Calculations on the gas-phase protolysis of the tin complex Sn(N(CH3)2)4 by HI to give Sn(N(CH3)2)3I + HN(CH3)2 with ωB97X-D3(BJ) yield a Sn-N distance (reacting bond in the first reactant) of 2.01 Å, a Sn-N Mayer bond order (reacting bond in the first reactant) of 0.87, a Hirshfeld charge on the Sn in the first reactant of 0.66 e, a H-I distance (reacting bond in the second reactant) of 1.61 Å and a H-I Mayer bond order (reacting bond in the second reactant) of 0.99.